vdW-DF2 predicts that a (100) surface slab of Al2Ba3GeSi (about 11 Å thick (on the ordered crystal's own axes), with Zn for the outermost Al) has a DOS within ~0.2 eV of E_F of 0.600 states/eV per atom. DFT-PBEsol predicts that the (10-10) NiPdSn2 surface [P-3m1] (6.9 Å film) (remark: doubtful) has a DOS within ~0.2 eV of E_F of 0.533 states/eV per atom. DFT-PBEsol gives the (100) PtZnZr4 surface [C2/m] (10.9 Å film) a DOS within ~0.2 eV of E_F of 1.204 states/eV per atom. DFT-PBEsol predicts that the (001) CoPTi surface [Pnma] (6.8 Å film) has a DOS within ~0.2 eV of E_F of 0.934 states/eV per atom.